Computed values

crystal & symmetry & case & method & remark & result \\
\hline
gaseous W(O)H2 & - & name: dihydridooxotungsten & B2GP-PLYP-D3(BJ)//ωB97X-D3(BJ) & the singlet is spin-contaminated, so the true gap is probably about twice this & ΔE(triplet → singlet) excluding zero-point energy 0.29 eV \\
silicon & - & Ru interstitial defect (Ru$_{i}$), charge -1, spin 1/2, about D2d symmetry, nucleus: Si with 4 Si at 2.31 to 2.35 Å, 4.75 Å from the atom with the most spin, mean of 4 alike & r2SCAN on HSE06 geometries & the isotropic part lacks core polarization & isotropic hyperfine constant a(²⁹Si) 4.37 MHz; anisotropic HF interaction constant b for ²⁹Si (defined by A∥ = a + 2b) -0.08 MHz \\
hydroxylated monoclinic HfO2(001), with 7.6 bridging OH per nm² & - & reaction O-H* + AlMe3 → O-AlMe2* + CH4 (first ligand exchange), 1.06 nm² cell & RPBE//r2SCAN+rVV10 & not checked against measurements & pre-reaction adsorption energy (negative = energetically favorable) -0.25 eV; net energy change from isolated reactants to isolated products -1.86 eV; net energy change from isolated reactants to isolated products at the most favorable site examined -2.04 eV; reaction energy ΔE$_r$ before product desorption, referenced to the separated reactants -1.71 eV; energy of desorption of the volatile reaction product -0.15 eV \\
SiH3SiH adsorbed on Si-terminated PtSi(011) (axes b < a < c) & - & - & optB88-vdW//rev-vdW-DF2 & the same calculation in rev-vdW-DF2 missed its lab check & formation energy referenced to gas-phase SiH$_4$ and H$_2$ -0.64 eV \\
elementary step cyclo[CH(SiCl$_2$)CHCHCHCH]* → cyclo[CH(SiCl)CHCHCHCH]* + Cl* on the Co/Si-terminated CoSi$_2$(110) surface & - & - & harmonic transition-state theory on r2SCAN+rVV10//rev-vdW-DF2 & the same calculation in rev-vdW-DF2 missed its lab check on barriers & log₁₀ of the forward rate constant k$_f$ (s⁻¹) at 200 °C 8.8; log₁₀ of the forward rate constant k$_f$ (s⁻¹) at 300 °C 9.7; log₁₀ of the forward rate constant k$_f$ (s⁻¹) at 400 °C 10.2; log10 of the backward rate constant in site⁻¹ s⁻¹ at 300 °C and unit coverages 11.0 \\
(010) facet of beta-phase Ga$_2$O$_3$ hydroxylated to 5.8 terminal and 5.8 bridging OH sites per nm² & - & band of the bend of OH bonded to two Ga (mixed with the bend of OH bonded to Ga; the 5th highest in wavenumber of 6 such; 5 modes per cell), 1.4 nm² cell & r2SCAN+rVV10 & such values missed their lab check in r2SCAN+rVV10; noisy force constants & harmonic vibrational frequency (intensity-weighted average) 848 cm⁻¹; vibrational wavenumber in the harmonic approximation with hydrogen exchanged for deuterium 615 cm⁻¹ \\
amorphous indium gallium zinc oxide with an atomic ratio of In:Ga:Zn = 2:1:1 & - & O atom (bonded to 1 In and 2 Ga; 2.77 Å from the defect) at interstitial H (charge +1; as a hydroxyl; nearest metals Ga at 2.3 Å, In at 2.4 Å, Ga at 2.5 Å, Ga at 2.8 Å and In at 3.0 Å) & r²SCAN & not checked against measurements; a learned potential made the glass; without the cell's charged background, about 0.2 eV higher per unit of positive charge; with the core hole its sign may differ & initial-state ΔBE(O 1s) vs. the O mean in the defect-free film 0.25 eV; O 1s BE shift (initial state only, same atom, defective minus pristine) 0.15 eV \\
wurtzite AlN & P63mc & Re on Al's site, charge +2, 2 unpaired electrons, no free-carrier scattering, 1e20 defects/cm³, averaged over directions & PBEsol (partly with r2SCAN force constants) + T-matrix and Boltzmann transport & the same calculation in r2SCAN missed its lab check on dopants that give free carriers; the defect's scattering is probably a little low; leaves out scattering by the defect's spin or reorientation & lattice contribution to thermal conductivity at 300 K including boundary scattering with L$_b$ = 20 nm 26.0 W/(m·K); lattice contribution to thermal conductivity at 300 K including boundary scattering with L$_b$ = 100 nm 49.1 W/(m·K); lattice contribution to thermal conductivity at 300 K including boundary scattering with L$_b$ = 1000 nm 68.0 W/(m·K) \\
O-vacancy defect in an a-In-Ga-O film composition of In:Ga = 1:1 (atomic) & - & - & HSE06 & a learned potential made the glass; probably too shallow; leaves out levels buried in the valence band; some of its traps are shallow in r2SCAN, and may ionise in a larger cell & σ(occupied KS defect level) over sites, q = 0 0.43 eV \\
AlN in the flat-layer P6_3/mmc-type hexagonal structure (planarity imposed), 16.7% of cation sites occupied by In & - & clamped to the wurtzite phase's (0001) plane at -1% biaxial strain, one quasi-random Al40In8N48 cell & PBEsol & not checked against measurements & energy referenced to the wurtzite film 549.7 meV per formula unit \\
clean NiAl(110) & - & C atom (in CH3Zn; bonded to 3 H and Zn) of reacted ZnMe2 (split into CH3Zn (on Al and Ni) and CH3 (on Al and Ni)), coverage 1.08 per nm² & r2SCAN ΔSCF on r2SCAN+rVV10 geometries & its lab check passed, but had no case like this; other products may be lower; the hole is probably overscreened in this small cell & C 1s binding energy (referenced to the Fermi level, calibrated to one measured line) 283.17 eV \\
dissociation of SiCl$_2$(NH$_2$)$_2$ into SiCl(NH$_2$)$_2$ and Cl in the gas phase & - & - & CCSD(T)//ωB97X-D3(BJ) & not checked against measurements & BDE(0 K) 4.95 eV \\
clean (111) facet of Cu & - & reaction Hf(NMe2)4 → Hf(NMe2)3* + NMe2* (Hf(NMe2)4 = tetrakis(dimethylamido)hafnium) at a full inhibitor layer of ethanethiol (bound by EtSH → C2H5S* + ½ H2; 6.1 per nm²), less one molecule per cell,, 1.48 nm² cell & r2SCAN+rVV10 & not checked against measurements; from a constrained structure, not a true saddle & apparent barrier (transition state vs. separated reactants) 1.73 eV; activation barrier from the adsorbed state 2.51 eV \\
Y$_2$CdGe$_2$ & P4/mbm & r2SCAN structure & LAK & - & resistivity–mean free path product for transport along a, constant-λ approximation 39.0 ×10⁻¹⁶ Ω m²; ρλ along the c axis at constant λ 21.3 ×10⁻¹⁶ Ω m²; ρλ product (constant mean free path, from the direction-averaged conductivity) 30.5 ×10⁻¹⁶ Ω m² \\
ionizing electron–molecule collision e + Ru(C$_6$H$_6$) → C$_6$H$_6$ + Ru⁺ + 2e in the gas phase & - & - & r2SCAN-D4//ωB97X-D3(BJ) & not checked against measurements; an atom's spin-orbit lowering may be too small & thermochemical threshold at 0 K 9.41 eV \\
beta-Si3N4 & P63/m & Mg on Si's site next to a vacancy of N, charge 0, spin 1/2, on the N site with 3 Si at a mean 1.73 Å, about Cs symmetry, nucleus: Si with 4 N at 1.72 to 1.76 Å, 4.75 Å from the atom with the most spin, mean of 2 alike & HSE06 & this charge is never the stable one; the isotropic part lacks core polarization & isotropic hyperfine constant a(²⁹Si) -6.72 MHz; anisotropic HF interaction constant b for ²⁹Si (defined by A∥ = a + 2b) -0.44 MHz \\
gas-phase dissociative electron attachment e⁻ + TiCpF3 → TiCpF2⁻ + F & - & - & PBE0-D3(BJ)//ωB97X-D3(BJ) & not checked against measurements; a ground state's spin is unsure & thermochemical threshold at 0 K 4.61 eV \\
gas-phase reaction Zr(NMe2)4(NH2Me) → Zr(NMe2)4 + MeNH2 & - & - & CCSD(T)//PBE0-D3(BJ) & not checked against measurements & BDE at 298 K 56.9 kJ mol⁻¹ \\
amorphous indium gallium zinc oxide with an atomic ratio of In:Ga:Zn = 1:4:1 & - & O atom (bonded to 3 Ga and 1 Zn; 2.29 Å from the defect) at an O vacancy holding one H (charge -1; as H on metal; the missing O was bonded to 3 Ga; nearest metals Ga at 1.8 Å, Ga at 2.0 Å, Ga at 2.3 Å, In at 2.8 Å and Ga at 2.9 Å) & r²SCAN & not checked against measurements; a learned potential made the glass; metals trap two of the electrons, and in HSE06 such forms are almost never as stable as charge +1; includes a lasting rearrangement of the glass; without the cell's charged background, about 0.2 eV higher per unit of positive charge; with the core hole its sign may differ & initial-state ΔBE(O 1s) vs. the O mean in the defect-free film 0.94 eV; O 1s BE shift (initial state only, same atom, defective minus pristine) 0.58 eV \\
a Ga vacancy with added 3 H near the interface of amorphous HfO2 on amorphous InGa3Zn2O8 & - & 3.0 Å into the amorphous InGa3Zn2O8 from interface 1 & HSE06 & one site in one model; the defect moves or rebonds away from this site; includes a wider rearrangement of the stack; not checked against measurements & dissociation energy into 3 separate interstitial H atoms 4.9 Å into amorphous InGa$_3$Zn$_2$O$_8$ (positive if bound), Fermi level at the valence band maximum of amorphous InGa$_3$Zn$_2$O$_8$ -2.59 eV \\
AlH$_2$(acac)* → AlH$_2$* + acac* on RhAl(110) (Al/Rh termination) & - & acac: acetylacetonate & r2SCAN+rVV10//rev-vdW-DF2 & this method puts whole depositions too far uphill & ΔE of reaction with adsorbates at infinite separation 1.64 eV \\
amorphous SiO2 with 4.1 Si-CH3 per nm² & - & Co atom (in a molecule with no bond to the surface; bonded to 5 C and Co; one of 2 alike) of intact adsorbed dicobalt hexacarbonyl tert-butylacetylene, coverage 0.69 per nm² & r2SCAN ΔSCF on r2SCAN+rVV10 geometries & its lab check passed, but had no case like this; one small patch, and a learned potential made the glass; its calibration, in a metal, may not carry over; less sure for a transition metal in a compound & binding energy E$_b$ of the cobalt 2p3/2 level with respect to the vacuum level of the surface without adsorbates (calibrated to one measured line) 785.92 eV \\
gaseous Co(acac)2 & - & acac: acetylacetonato & PBE0-D3(BJ) & - & energy of the doublet relative to the quartet 52.7 kJ/mol \\
the aqueous cleavage of the Ge-Si bond of Ge(SiH3)(OH)2-SiH3 (a cluster model of SiGe) by F⁻ & - & 4 further explicit waters, etchant at 1 mol/L, associative path & ωB97M-V/SMD//B3LYP-D4 & this method missed its lab check & relative Gibbs energy of the post-reaction complex (25 °C, separated reactants as zero) -7.8 kJ mol⁻¹ \\
free-standing HfO$_2$ slab (parent phase: tetragonal P42/nmc, orientation: (101), cation layers: 6) & - & indexed on a 3.6 × 3.6 × 5.2 Å cell, bare, doped with 2 Y for Hf and 1 O vacancy per 45 Å² cell, dopants in the second cation layer & r2SCAN+rVV10 & not checked against measurements; the doped film is only metastable & average ECN of Y 7.6; mean Y bond distance 2.318 Å; mean Y Bader charge 2.26 e; Y–Y NN distance 3.59 Å; nearest oxygen vacancy–yttrium distance 4.02 Å; bond-vector change averaged over bonds far from the dopants 0.03 Å \\
isolated neutral Ne–Y atom pair & - & lowest electronic state found, classical scattering by the repulsive part of the potential, by centre-of-mass energy & scalar-relativistic r2SCAN & not checked against measurements & momentum-transfer cross section at 100 eV 3.12 Å²; momentum-transfer cross section at 300 eV 1.78 Å²; momentum-transfer cross section at 1000 eV 0.891 Å²; momentum-transfer cross section at 3000 eV 0.402 Å² \\
clean TiN(100) & - & reaction [CHO2]* + Ru(EtCp)2 → EtCp* + [CHO2]Ru(EtCp)* (Ru(EtCp)2 = bis(ethylcyclopentadienyl)ruthenium) at a full inhibitor layer of HCOOH (bound by HCOOH → CHO2* + ½ H2; 5.6 per nm²), 1.78 nm² cell & optB88-vdW//r2SCAN+rVV10 & not checked against measurements; from a constrained structure, not a true saddle & apparent barrier (transition state vs. separated reactants) 2.87 eV; activation barrier from the adsorbed state 3.87 eV \\
B$_2$H$_6$ on fluorinated α-Al$_2$O$_3$(0001), bridging F density 15.3 × 10¹⁴ cm⁻² & - & coverage 0.73 per nm², intact & r2SCAN+rVV10 & - & shortest nonbonded B···F distance between adsorbate B and surface F 3.05 Å; largest B-H bond length change, adsorbed minus free molecule 0.003 Å \\
the gas-phase dissociative electron attachment e⁻ + Ti(NH2)(NMe2)2 → Ti(NH2)(NMe2) + NMe2⁻ & - & - & r2SCAN-D4//ωB97X-D3(BJ) & not checked against measurements; a structure keeps a stray imaginary mode & thermochemical threshold at 0 K 3.04 eV \\
solid Nb(C2H6Se)Cl5 (C2H6Se has SMILES C[Se]C) & - & molecular crystal, space group Cmc21, 2 formula units per primitive cell & r2SCAN+rVV10//rev-vdW-DF2 & the same calculation in rev-vdW-DF2 missed its lab check on differences between like compounds; melting and decomposition are ignored & decimal logarithm of the saturated vapour pressure in Pa at 25 °C -1.5; decimal logarithm of the saturated vapour pressure in Pa at 50 °C -0.2; decimal logarithm of the saturated vapour pressure in Pa at 100 °C 1.9; decimal logarithm of the saturated vapour pressure in Pa at 150 °C 3.4; sublimation point at 1 Torr 381 K \\
the aqueous cleavage of the Si-O bond of Si(OSiH3)2F-OSiH3 (a cluster model of SiO2) by H2O2 (keeping its O-O bond) & - & 3 further explicit waters, etchant at 1 mol/L, associative path & ωB97M-V/SMD//B3LYP-D4 & this method missed its lab check & relative Gibbs energy of the pre-reactive complex (25 °C, separated reactants as zero) 30.8 kJ mol⁻¹; Gibbs energy change from the separated reactants to the first intermediate (adduct) at 25 °C 58.9 kJ mol⁻¹; free energy of the hydrogen-transfer transition state TS2 with respect to the isolated reactants at 25 °C 78.7 kJ mol⁻¹; Gibbs free energy of the second intermediate (adduct) relative to the separated reactants at 25 °C 78.5 kJ mol⁻¹; ΔG(separated reactants → Si-O cleavage TS3) at 25 °C 80.2 kJ mol⁻¹; relative Gibbs energy of the post-reaction complex (25 °C, separated reactants as zero) 60.7 kJ mol⁻¹ \\
indium phosphide & - & B incorporated on the P sublattice (B$_{P}$) & r2SCAN+rVV10 with HSE06 band edges & may be too deep; only probably shallow & (0/1−) level relative to the valence band maximum 0.11 eV; (0/1−) level's depth below the conduction band minimum 1.31 eV \\